Simulation summary

r²SCAN+rVV10 gives a neutral vacancy on the Ga sublattice (VGa) (12-fold site) in Ga6 Ni4 Y1 (No. 187) (33-atom simulation cell) a near-Fermi-level density of states (DOS, window half-width ≈ 0.4 eV) of 0.413 states/eV per atom. HSE06 gives Lu substituting for Y (13-fold site) in Y4Rh3Au (P4/mmm) (1 in 16) a near-Fermi-level density of states (DOS, window half-width ≈ 0.4 eV) of 0.436 states/eV per atom. optB88-vdW gives a Zn dopant on a Pd site (ZnPd) in Nb1 Pd2 (No. 71) (site fraction 1/18) a near-Fermi-level density of states (DOS, window half-width ≈ 0.4 eV) of 0.619 states/eV per atom. r2SCAN predicts that a Cl dopant on a Se site (ClSe) (next to 2 Sc and 4 Y) in Sc1 Se2 Y1 (No. 123) (site fraction 1/16) has a near-Fermi-level density of states (DOS, window half-width ≈ 0.4 eV) of 0.610 states/eV per atom. HSEsol predicts that Ca1 In4 Mn1 S8 (No. 160) (remark: not the ground state) has a near-Fermi-level density of states (DOS, window half-width ≈ 0.4 eV) of 0.017 states/eV per atom and a largest local magnetic moment (spin contribution) of 4.517 Bohr magnetons. r2SCAN predicts that a neutral Au antisite on the Cr site (AuCr) in Au2 Cr1 (No. 139) (24-atom simulation cell) has a near-Fermi-level density of states (DOS, window half-width ≈ 0.4 eV) of 0.475 states/eV per atom, a spin polarisation of the electronic states near the Fermi level of 13.18 %, a total magnetization of the cell of 4.042 Bohr magnetons and a largest local magnetic moment (spin contribution) of 3.825 Bohr magnetons. HSE06 gives an Ag dopant on a Zn site (AgZn) (site 2 of 3) in Ca5 Zn3 (No. 69) (site fraction 1/12) a near-Fermi-level density of states (DOS, window half-width ≈ 0.4 eV) of 0.666 states/eV per atom. HSE12s predicts that Hf substituting for Ta (10-fold site) in Ta3S2 (I4/mmm) (1 in 15) has a near-Fermi-level density of states (DOS, window half-width ≈ 0.4 eV) of 0.401 states/eV per atom. LAK gives Sn5 Sr3 (No. 63) a near-Fermi-level density of states (DOS, window half-width ≈ 0.4 eV) of 0.374 states/eV per atom. optB88-vdW gives a Ga dopant on a Ge site (GaGe) (site 2 of 2) in Ge3 Sr1 (No. 139) (site fraction 1/24) a near-Fermi-level density of states (DOS, window half-width ≈ 0.4 eV) of 0.422 states/eV per atom. HSE06 gives a Cl dopant on a Se site (ClSe) in La2 Rh1 Se1 (No. 166) (site fraction 1/7) a near-Fermi-level density of states (DOS, window half-width ≈ 0.4 eV) of 0.462 states/eV per atom. r2SCAN gives fluorite-type PtSn2 (No. 225) a near-Fermi-level density of states (DOS, window half-width ≈ 0.4 eV) of 0.334 states/eV per atom. r2SCAN predicts that the neutral N self-interstitial (N(i)) in Ba3 N3 Ru1 (No. 176) (28-atom simulation cell) has a near-Fermi-level density of states (DOS, window half-width ≈ 0.4 eV) of 0.631 states/eV per atom. PBEsol+SOC gives Mn2FePtNi4 (Cmmm) a near-Fermi-level density of states (DOS, window half-width ≈ 0.4 eV) of 0.966 states/eV per atom, a largest local magnetic moment (spin contribution) of 3.415 Bohr magnetons and a largest magnitude of the atomic orbital moment μL of 0.067 Bohr magnetons. HSE06 gives a neutral Rh antisite on the Co site (RhCo) in Al4 Co1 Rh2 (No. 123) (28-atom simulation cell) a near-Fermi-level density of states (DOS, window half-width ≈ 0.4 eV) of 0.290 states/eV per atom. r2SCAN predicts that a neutral vacancy on the Sn sublattice (VSn) in Pd1 Pt1 Rh1 Sn1 (No. 47) (32-atom simulation cell) has a near-Fermi-level density of states (DOS, window half-width ≈ 0.4 eV) of 0.849 states/eV per atom. MGGAC gives Ag1 Sb3 (No. 166) a near-Fermi-level density of states (DOS, window half-width ≈ 0.4 eV) of 0.479 states/eV per atom. BLYP gives C4 Mo1 Ti2 Zr1 (No. 160) a near-Fermi-level density of states (DOS, window half-width ≈ 0.4 eV) of 0.305 states/eV per atom. r2SCAN gives Ag2 Al1 Au6 (No. 71) a near-Fermi-level density of states (DOS, window half-width ≈ 0.4 eV) of 0.293 states/eV per atom. r²SCAN+rVV10 predicts that NbW3Se5Te3 (P3m1) has a near-Fermi-level density of states (DOS, window half-width ≈ 0.4 eV) of 0.253 states/eV per atom. r²SCAN+D3(BJ)-ATM predicts that a Sb dopant on a Ti site (SbTi) in CdI2-type titanium ditelluride (site fraction 1/9) has a near-Fermi-level density of states (DOS, window half-width ≈ 0.4 eV) of 0.423 states/eV per atom. r2SCAN predicts that a neutral vacancy on the Pt sublattice (VPt) (site 1 of 4) in Al9 Cu1 Ni1 Pt4 (No. 8) (45-atom simulation cell) has a near-Fermi-level density of states (DOS, window half-width ≈ 0.4 eV) of 0.420 states/eV per atom. LDA gives B2 La5 N4 O2 (No. 2) a near-Fermi-level density of states (DOS, window half-width ≈ 0.4 eV) of 0.256 states/eV per atom. OFR2 predicts that an In dopant on a Sb site (InSb) in P1 Sb2 Sc6 (No. 189) (In doping level: 25%) has a near-Fermi-level density of states (DOS, window half-width ≈ 0.4 eV) of 1.143 states/eV per atom.